PET-MAD-S 1.6 (machine-learned potential) predicts that a neutral tantalum-on-molybdenum antisite (Ta_Mo) (next to 4 Mo and 4 Ta) in Ta₂Mo₃ [R3̄m] (supercell size: 35 atoms, chemical potential limit: Ta-rich) has a defect formation energy of -0.3 eV. PBEsol+DMFT gives Cr₂GaC MAX phase [P6₃/mmc] a largest lasting moment of a d shell in the paramagnet of 0.343 μB and a largest instantaneous moment of a d shell of 1.934 μB. r2SCAN gives a neutral antimony-on-selenium antisite (Sb_Se) in La₄SbP₂Se [P2/m] (calculated in a cell of 32 atoms) a mean outward shift of the defect site's first shell of neighbours of 0.035 Å and a largest shift of a host atom of 0.044 Å. PET-MAD-S 1.6+D3(BJ) (machine-learned potential) gives ordered In₀.₅Ga₀.₅S₀.₅Se₀.₅ [Pmn2₁] a volume of 24 Å³/atom. MS0 predicts that CuMoO4 [C2/c] has a net moment of 0.2 μB/atom. r2SCAN predicts that cubic perovskite LaAlO₃ has a mean electron mass of 0.56 m_e. LDA predicts that Bi₃AsTe₃ [P2₁/m] (remark: doubtful: it includes the strain energy of another functional's geometry) has an energy of formation of -0.1 eV/atom. r2SCAN gives substitutional vanadium on the hafnium site in Hf₂CSn [R3̄m] (1 out of 14) a density of states within about 0.4 eV of the Fermi level of 0.473 states/eV per atom. PET-MAD-S 1.6 (machine-learned potential) gives ordered Sn₂HgSeS₀.₅Te₁.₅ [Pm] a volume of 31 Å³/atom. mTASK gives substitutional titanium on the gadolinium site (Ti_Gd) in GdVO₄ [I4₁/amd] (1 out of 6) a computed widest gap near the Fermi level of 2.526 eV and a computed gap between filled and empty levels of 1.360 eV. r2SCAN gives a neutral manganese-on-palladium antisite (Mn_Pd) in MnPd₂Ga [I4/mmm] (calculated in a cell of 32 atoms) a mean outward shift of the defect site's first shell of neighbours of -0.003 Å and a largest shift of a host atom of 0.053 Å. r2SCAN gives TaFePd₁₄ [P4/mmm] a density of states within about 0.4 eV of the Fermi level of 0.890 states/eV per atom, a spin polarisation near the Fermi level of -13.91 % and a largest spin moment on one atom of 3.508 μB. r2SCAN gives a (311)-oriented surface of Mn₃Ge [Pm3̄m] (film thickness 5.4 Å) (remark: doubtful) a work function of 3.8 eV. r2SCAN gives a neutral vacant gold site (Va_Au) in HfNiAuAl [P3̄m1] (32-atom cell, chemical potentials of the pure elements) a defect formation energy of 1.8 eV. MACE-MPA-0+D3(BJ) (machine-learned potential) gives substitutional platinum on the zirconium site (Pt_Zr) in ferroelectric orthorhombic ZrO₂ (1 out of 16) a substitution energy of 9.7 eV. WC gives Lu substituting for Pt in A15 Nb3Pt [Pm-3n] (1 in 8) a density of states within about 0.4 eV of the Fermi level of 1.052 states/eV per atom. r²SCAN+rVV10 predicts that a (010)-oriented surface of Ti₂VSi₂Ge [Cmmm] (film thickness 8.6 Å) has a computed band gap of 0.0 eV. PBEsol predicts that a (101̄0)-oriented surface of TaMoAs₂ [P3̄m1] (film thickness 11.5 Å) has a work function of 4.6 eV. HSE06 gives a (001)-oriented surface of CoGa₂ [Cmcm] (film thickness 22.4 Å) a computed band gap of 0.0 eV. HSE06 gives ordered LaCuAl₁.₅Ga₁.₅ [C2] a density of states within about 0.4 eV of the Fermi level of 0.229 states/eV per atom and an energy of mixing from LaCuGa3 and LaCuAl3 in the I4mm structure of -30.54 meV/atom. PBEsol predicts that the (11-20) surface of CaNiSi2 [P63/mmc] (5.8 Å film) (remark: doubtful) has a density of states within about 0.2 eV of the Fermi level of 0.613 states/eV per atom. MS2 predicts that Mn2SeSO8 [Amm2] has a largest spin moment on one atom of 4.455 μB. r2SCAN gives S substituting for O (next to 4 La) in La2Zr2O7 [Fd-3m] (1 in 28) a substitution energy of 5.6 eV. r2SCAN predicts that the (101) surface of Nb2MoGa2 [P4/mbm] (6.2 Å film) has a mean distance to the nearest neighbour of 2.572 Å, a distance between the film's outermost nuclei of 5.229 Å and a shortest distance between two atoms of 2.508 Å.